Formula & Symmetry & System & Theory & Remark & Largest local magnetic moment (spin contribution) [μ_B] \\
\hline
monoclinic VSn₄Se₁₀ & C2/m & isolated sheet, 2 ML & HSE03 & doubtful: the cells may differ in a second way, such as a distortion that only some of them made, so their differences needn't come from the stated change & 1.423 \\
thortveitite-type Co₂P₂O₇ & - & - & HSE12 & - & 2.750 \\
triclinic Ag₃SbF₁₂ & P-1 & neutral F vacancy (site 4 of 6), supercell of 32 atoms & DFT-r2SCAN & - & 0.561 \\
orthorhombic K₂CuVS₄ (100) & Fddd & slab thickness = 5.3 Å & DFT-HSE06 & - & 1.814 \\
orthorhombic BaMo₂F₈ (010) & Immm & slab thickness = 8.3 Å & DFT-HSE06 & not the ground state & 1.934 \\
tetragonal MnPd₄Al₅ (110) & P4/mmm & slab thickness = 4.3 Å & DFT-PBEsol & - & 3.275 \\
Na2NiCrF7 & Imma & - & DFT-r2SCAN & not the ground state & 2.567 \\
SrLa2RuO6 & R-3 & - & N12 & - & 1.427 \\